Compound & Space group & Method & Electric field gradient V$_{zz}$ at Pa [×10²¹ V/m²] & Quadrupole asymmetry parameter for protactinium & Electric field gradient V$_{zz}$ at Sn [×10²¹ V/m²] & Quadrupole asymmetry parameter for tin \\
\hline
Cs$_{3}$PaSn$_{2}$Te$_{6}$ & C2/m & r2SCAN+rVV10 & 12.2 & 0.15 & -1.96 & 0.21 \\